Simulation summary

Task: estimate the PBEsol result for SrAg₂GaSn in Imm2, no. 44.
Answer: B_0 63 GPa

Task: estimate the PBEsol result for HfZr3CN3 in Pmm2.
Answer: B_0 264 GPa